Computed values

Formula  Space group  System  Method  Remark  Work function φ [eV]  measured
CoTi2S4  C2/m  (001) surface, 5.1 Å film  DFT-HSE06  -  5.18  -
VSn₂  P6₄22, #181  (0001) face, 4.9 Å thick layer  DFT-r2SCAN  -  4.22  -
CrPd₃Au  C2/c, #15  (001) face, 6.8 Å thick layer  DFT-HSE06  not the ground state  4.84  -
SrYPt₂P₂  P3̄m1, #164  (112̄0) face, 8.2 Å thick layer  DFT-r2SCAN  -  3.91  -
beta-dichromium nitride  -  (101̄0) face, 4.1 Å thick layer  HSE12s  -  4.25  Cr2N (P-31m): work function 3.45 eV (film, 298 K, ion-plasma coating on steel, glow-discharge cleaned, contact potential difference)
PtTeSe₄  -  Pt-site Li in a sheet, doped with 12.5% lithium  DFT-r2SCAN  -  5.39  -
Ti3In  Fm-3m  (110) surface, 4.6 Å film  AM05  doubtful: the cells may differ in a second way, such as a distortion that only some of them made, so their differences needn't come from the stated change  3.54  -
LaAu₄  I4/mmm, #139  (001) face, 4.8 Å thick layer  TM  doubtful  4.02  -
Ti₆C₃N₂  C2/m, #12  (110) face, 8.7 Å thick layer  SG4  -  2.71  -
Pd₈Al  I4/mmm, #139  (001) face, 7.7 Å thick layer  r²SCAN+D3(BJ)-ATM+SOC  -  4.93  -
LaZrSi  P4/nmm  (100) surface, 6.4 Å film  AM05  -  2.64  -
BaPd₄Ge₄  I4/m, #87  (001) face, 4.8 Å thick layer  WC  -  4.66  -
Zr₂NbIn  P4/mmm, #123  (110) face, 7.5 Å thick layer  DFT-r2SCAN  -  4.22  -
Ti₂MoGe₂  P4/mbm, #127  (100) face, 13.2 Å thick layer  DFT-HSE06  -  4.37  -
VPdTe₄  Cm, #8  2D form, 2-layer  rVV10  doubtful  4.79  -
BaMg₂AuSi  I4mm, #107  (100) face, 9.1 Å thick layer  optB88-vdW  -  3.42  -
Sc3RhPd2Ga3  P-62m  (10-10) surface, 12.6 Å film  DFT-PBEsol  -  3.94  -
AuZn₄Ga  P4/mmm, #123  (110) face, 9.7 Å thick layer  mTASK  -  3.92  -
Zr₃VS₈  R3̄m, #166  2D form, thickness 1 layer  rVV10  -  6.09  -
HfRhCuZn  F-43m  (110) surface, 4.4 Å film  DFT-PBEsol  -  4.02  -
Ti7Nb3  C2/m  (010) surface, 9.2 Å film  DFT-PBEsol  -  4.52  -
ordered ZrS₁.₇₅Se₀.₂₅  -  S-site P (site 3 of 3) in a sheet, 1 in every 21 substituted  DFT-r2SCAN  doubtful  6.64  -
AgCuAu2Sn2  Cmme  (010) surface, 6.6 Å film  HSEsol  doubtful  4.48  -
gold  R3̄m, #166  (0001) face, 21.4 Å thick layer  DFT-PBEsol  -  5.31  Au (phase not stated): work function 4.89 eV (average of literature values)
LaPd₂Au  Pmma, #51  (001) face, 6.8 Å thick layer  DFT-HSE06  -  3.66  -
YAg₈  I4/mmm, #139  (110) face, 18.6 Å thick layer  DFT-HSE06  -  4.07  -
Ba₂IrAuGe  P4/nmm, #129  (110) face, 8.7 Å thick layer  DFT (LDA)  -  2.18  -
Y₂IrGe  P2₁/m, #11  (010) face, 8.2 Å thick layer  DFT-r2SCAN  -  3.57  -
Ta2Mo2C3  C2/m  (001) surface, 5.2 Å film  DFT-HSE06  -  3.95  -
potassium hexafluoroiridate(V)  R3̄m, #166  (112̄0) face, 15.2 Å thick layer  DFT-PBEsol  -  6.96  -
ZrNbSb  Pnma, #62  (100) face, 14.7 Å thick layer  optB88-vdW  -  3.24  -
Pb₄SSeTe₂  C2/m, #12  (010) face, 6.6 Å thick layer  DFT-PBEsol  -  4.36  -